Task: estimate the PBE result for monoclinic Li$_{2}$AgAl$_{3}$O$_{6}$ (space group C2/m) (-0.8% biaxial strain in the (001) plane).
Answer: energy relative to the unstrained cell 0.946 meV/atom and mean in-plane stress, positive in tension -1.798 GPa

Task: estimate the SevenNet-0 (machine-learned potential) result for defect pyrochlore CsW$_{2}$O$_{6}$ (+2% biaxial strain in the (001) plane, other dimensions held).
Answer: energy relative to the unstrained cell 9.307 meV/atom and mean in-plane stress, positive in tension 4.485 GPa

Q: What does PET-OMAD-S (machine-learned potential) give for rhombohedral ordered Mg$_{0.5}$Zn$_{0.5}$SiO$_{3}$ (space group R3) (-2.4% uniaxial strain along [11-20])?
A: The energy relative to the unstrained cell is 5.686 meV/atom and the uniaxial stress, positive in tension is -8.449 GPa.

Q: What does PET-OMat-S (machine-learned potential) give for rhombohedral ordered RuGe$_{0.25}$Si$_{0.75}$ (space group R3) (+1.5% biaxial strain in the (0001) plane, other dimensions held)?
A: The energy relative to the unstrained cell is 8.237 meV/atom and the mean in-plane stress, positive in tension is 6.253 GPa.

Task: estimate the PBEsol result for In2PAs (space group P-4m2) (+1% uniaxial strain along [001]).
Answer: energy relative to the unstrained cell 0.388 meV/atom and uniaxial stress, positive in tension 0.513 GPa

Task: estimate the EAM (force field) result for L12 Pd$_{3}$Au (+1% biaxial strain in the (110) plane).
Answer: energy relative to the unstrained cell 2.101 meV/atom and mean in-plane stress, positive in tension 2.190 GPa

Q: What does PBEsol give for double perovskite ScPb$_{2}$SbO$_{6}$ (+4.5% biaxial strain in the (001) plane, other dimensions held)?
A: The energy relative to the unstrained cell is 54.12 meV/atom and the mean in-plane stress, positive in tension is 12.99 GPa.

Q: What does revPBE give for trigonal AuCu$_{2}$ (space group P$\bar{3}$m1) (-3% uniaxial strain along [0001], other dimensions held) (remark: doubtful)?
A: The energy relative to the unstrained cell is 8.264 meV/atom.

Q: What does MACE-MPA-0 (machine-learned potential) give for rhombohedral MnFe$_{2}$Si (space group R$\bar{3}$m) (+1.5% biaxial strain in the (11-20) plane)?
A: The energy relative to the unstrained cell is 5.816 meV/atom and the mean in-plane stress, positive in tension is 5.526 GPa.

Q: What does PET-MAD-S 1.6 (machine-learned potential) give for D019 trititanium aluminide (+3.6% shear strain between [0001] and [1-100])?
A: The energy relative to the unstrained cell is 4.059 meV/atom and the shear stress is 2.173 GPa.

Q: What does MACE-MPA-0 (machine-learned potential) give for rhombohedral CaPdF$_{6}$ (space group R$\bar{3}$) (-3% biaxial strain in the (0001) plane)?
A: The energy relative to the unstrained cell is 2.625 meV/atom and the mean in-plane stress, positive in tension is -0.774 GPa.

Task: estimate the PBEsol result for ZnSiO3 (space group Cm) (-2% uniaxial strain along [001]).
Answer: energy relative to the unstrained cell 1.002 meV/atom and uniaxial stress, positive in tension -1.393 GPa